Simulation summary

r²SCAN predicts that the (210) surface of RbBaYWO6 (space group F-43m) has a surface energy of 1.20 J m⁻².